Computed values

Y3IrPd2Al3(10-10) in P-62m, #189, 18.1 Å film; r2SCAN+SOC; N(E) within ~0.2 eV of E_F 0.607 states/eV per atom
Ru2NiCu(1 1 0) in P4/mmm, #123, 5.4 Å film; vdW-DF3-opt2; N(E) within ~0.2 eV of E_F 1.605 states/eV per atom